K2W3O9(TeO3) (space group P21/c) was studied in DFT-r2SCAN, where its average Bader volume per K atom equals 21.2 Å3, its average Bader volume per W atom equals 8.9 Å3, its average Bader volume per Te atom equals 16.5 Å3 and its average Bader volume per O atom equals 15.3 Å3.
Within r2SCAN+rVV10, C₃₂H₂₈N₄NiO₈ (space group P-1) is found to have a spontaneous magnetization of 0.033 T.